At the r²SCAN level, the V<sub>Sc</sub>–N<sub>O</sub> pair in cubic scandium sesquioxide in Ia-3 (q = -3, point group C1) (remark: the defect has a further local mode, which wasn't calculated) shows an average N–Sc bond length over 3 bonds to the defect N of 2.095 Å and a total spin magnetic moment of 1 Bohr magnetons.